PBEsol run on (10-14)-oriented LaPdSe surface (P6_3/mmc) finished: work function = 2.99 eV
r²SCAN run on (11-21)-oriented LaNi2Zn3 surface (P6/mmm), ISPIN = 1 finished: work function = 3.46 eV
r²SCAN run on MnAg3Au2 (C2/m), (101) surface finished: work function = 4.38 eV
r2SCAN+rVV10 run on (112)-oriented Zr3Ru4Bi surface (P4/mmm) finished: work function = 4.14 eV
r²SCAN run on (011)-oriented RhPdP surface (Pnma) finished: work function = 4.67 eV
r²SCAN run on (111)-oriented Ni3PtN surface (Pm-3m) finished: work function = 5.31 eV
vdW-DF-cx run on (01-15)-oriented As3Se2 surface (R-3m) finished: work function = 4.89 eV
r²SCAN run on (130)-oriented Zr2Ni6Rh surface (C2/m) finished: work function = 4.27 eV
r²SCAN run on (001)-oriented Sc3SiSb surface (I4/mmm) finished: work function = 4.40 eV
r²SCAN run on Mo5PtGe2 (I4/mcm), (211) surface finished: work function = 4.52 eV
r2SCAN+rVV10 run on Pd3Pb3Bi4 (R-3), (10-11) surface finished: work function = 4.19 eV
r²SCAN run on (10-14)-oriented ZrTaC2 surface (R-3m) finished: work function = 3.44 eV
r2SCAN+rVV10 run on (100)-oriented BaInGeF surface (P4/nmm) finished: work function = 3.24 eV
r²SCAN run on NaBa5GeBiO2 (Pnnm), (141) surface finished: work function = 1.71 eV
r²SCAN run on RbZr2N3 (P-3m1), (0001) surface finished: work function = 1.59 eV
r²SCAN run on (170)-oriented WAlB MAB phase surface finished: work function = 4.43 eV
r²SCAN run on (110)-oriented Y3Cu2Al9 surface (Immm) finished: work function = 4.32 eV
r²SCAN run on VMo2B4 (Immm), (121) surface finished: work function = 4.71 eV
r²SCAN run on Hf5TaC6 (C2/m), (10-1) surface finished: work function = 3.72 eV
r²SCAN run on (010)-oriented IrPd4Sb5 surface (C2/c) finished: work function = 4.60 eV
r²SCAN run on (11-21)-oriented LaPd5 surface (P6/mmm) finished: work function = 4.30 eV
r²SCAN run on (110)-oriented PdAl2 surface (I4/mmm) finished: work function = 4.36 eV
PBEsol run on (0001)-oriented Zr4PbB2N2 surface (P-6m2) finished: work function = 4.54 eV
r²SCAN run on (116)-oriented Mg3In4Ga surface (I4/mmm) finished: work function = 3.92 eV
r²SCAN run on (30-31)-oriented LiLaNi surface (P-62m), ISPIN = 1 finished: work function = 2.72 eV
r²SCAN run on (111)-oriented CuAu surface (Pmma) finished: work function = 4.87 eV
r²SCAN run on TaW3 (Fm-3m), (331) surface finished: work function = 4.41 eV
r²SCAN run on (10-14)-oriented Pt3AgSn6 surface (P-3m1) finished: work function = 4.31 eV
r²SCAN run on (100)-oriented MnFeSi2 surface (P2_1) finished: work function = 4.51 eV
r2SCAN+rVV10 run on Co2Al3Te8 (P-3m1), (0001) surface, no spin finished: work function = 5.37 eV
PBEsol run on (201)-oriented NaTi2Ta2N5 surface (C2/m) finished: work function = 2.33 eV
r²SCAN run on (001)-oriented MoC surface (Immm) finished: work function = 5.35 eV; vs experimental value: MoC (phase not stated): work function = 3.8 eV